DFT results

When Re on Si's site at the 90° Shockley partial in Si in Fd-3m (Burgers vector 1/6⟨112⟩, line along ⟨110⟩, glide plane (111), core structure: glide set, with the double-period reconstruction, one defect per 15.4 Å of line) is calculated with DFT (r2SCAN) (remark: this method missed its lab check), the defect–dislocation interaction energy, attraction counted as positive, Fermi energy 0.07 eV above the valence band edge is 0.85 eV and the defect–dislocation interaction energy, attraction counted as positive, Fermi energy 0.59 eV above the valence band edge is 0.84 eV.
When W on Si's site at the Si core of the basal 90° Shockley partial in SiC in P63mc (4H polytype, Burgers vector 1/3⟨1-100⟩, line along ⟨11-20⟩, glide plane (0001), core structure: glide set, with the double-period reconstruction, one defect per 12.3 Å of line) is calculated with dielectric-dependent r2SCAN hybrid on r2SCAN geometries (remark: the same calculation in r2SCAN missed its lab check in Si), the binding energy to the dislocation (positive = attractive) for a mid-gap Fermi level, charge state 0 at the core and +1 in the bulk is 1.24 eV.
We ran dielectric-dependent r2SCAN hybrid on r2SCAN geometries on Se replacing N at an edge-type threading dislocation with an a-type Burgers vector in aluminum nitride (AlN) in P6_3mc, No. 186 (Burgers vector 1/3⟨11-20⟩, line along [0001], glide plane (1-100), core structure: 4 ring, one defect per 10.0 Å of line) (remark: the same calculation in r2SCAN missed its lab check in Si; the clean core has a lower form, which was corrected for; the core shifts or is rebuilt, so it depends on the defects' spacing) and found that its binding energy to the dislocation in charge state +1 (positive = attractive) is 3.45 eV.